DFT results

Crystal; Case; Functional; Remark; Result
V_O + S near the interface of a-SiO2 on a-InGaZnO4 (model 2); 3.2 Å deep in a-InGaZnO4, measured from interface 1; HSE06 hybrid DFT; "one site in one model; not checked against measurements"; "S binding energy at fixed charge state q = 0 (free-atom reference, positive = bound) 4.83 eV; dissociation energy for release of a free S atom, EF = E_CBM of a-InGaZnO4 4.83 eV"
oxygen vacancy with incorporated sulfur near the interface between amorphous Al2O3 and the amorphous InGaZnO4 beneath it; 0.7 Å deep in a-InGaZnO4, measured from interface 2; HSE06 hybrid DFT; "one site in one model; a lower structure may be missing; includes a wider rearrangement of the stack; an unsure charge correction; not checked against measurements"; "energy released on binding a free S atom, with the Fermi level at the valence-band maximum of amorphous InGaZnO4 6.49 eV; binding energy of S relative to a free S atom (positive if bound), Fermi level at midgap of amorphous InGaZnO4 3.86 eV"
oxygen vacancy with incorporated sulfur near the interface between amorphous Al2O3 and the amorphous In3GaZn2O8 beneath it; 0.4 Å deep in a-In3GaZn2O8, measured from interface 1; r2SCAN meta-GGA; "one site in one model; a lower structure may be missing; includes a wider rearrangement of the stack; not checked against measurements"; S binding energy at fixed charge state q = +2 (free-atom reference, positive = bound) 2.17 eV